First-principles data

Within DFT (PBEsol), a (1 0 0)-oriented tetragonal NpPd2Ge2 surface (space group I4/mmm) (8.2 Å thin film) is found to have an average distance from each atom to its closest neighbor of 2.568 angstrom, a slab thickness d between the centres of the outermost atoms of 6.510 angstrom and a separation of the closest pair of atoms of 2.433 angstrom. a (0 0 1)-oriented monoclinic TaW2 surface (space group C2/m) (18.2 Å thin film) was studied in DFT (PBEsol), where its specific surface energy equals 3.68 J m-2. A nanosheet of 1T-TiS2 (space group P-3m1) (1 monolayer) was studied in rev-vdW-DF2, where its formation energy from the elements equals -1.39 eV atom⁻¹. Within r2SCAN meta-GGA, As substituting for B in w-BN (space group P63mc) (1 in 36) is found to have a substitution energy of 12.61 eV. Within r2SCAN meta-GGA, a Te atom occupying a Ga lattice site in hexagonal GaP (1 of 18 replaced) is found to have a unit cell dimension a of 3.867 angstrom, a c-axis lattice parameter of 6.412 angstrom, a ⟨dNN⟩ (dopant site, 4-fold coordination) of 2.693 angstrom and a volume change per atom of 2.573 %. Within HSE06 hybrid DFT, a Ni atom occupying a Cu lattice site in 2H-YCuO2 (1 of 8 replaced) (remark: doubtful: it includes the strain energy of another functional's geometry) is found to have a substitution energy of 0.38 eV. A neutral C interstitial defect in hexagonal Sc3O (space group P6_3/mcm) (simulation box of 24 atoms) was studied in DFT (PBEsol), where its density of states within about 0.4 eV of the Fermi energy equals 1.018 states/eV per atom. a (1 0 0)-oriented tetragonal Ba2HfSe4 surface (space group I4/mmm) (10.2 Å thin film) was studied in HSE06 hybrid DFT, where its average distance from each atom to its closest neighbor equals 2.767 angstrom, its slab thickness d between the centres of the outermost atoms equals 8.322 angstrom and its separation of the closest pair of atoms equals 2.482 angstrom.